First-principles data

At the hybrid DFT (HSE06) level, GeHf₄N₂P(112̄0) surface in P6̄m2 (film 8.2 angstroms in thickness) (remark: doubtful: it includes the strain energy of another functional's geometry) shows a surface energy per unit area of 1.89 J/m2.